crystal  system  theory  remark  molecular adsorption energy (negative if bound) [eV]
amorphous HfO2 surface with an OH density of 6.7 nm⁻²  SiH3Cl adsorbed, 1.19 nm² supercell  optB88-vdW//r2SCAN+rVV10  not checked against measurements; one patch of a glass that a learned potential made  -0.57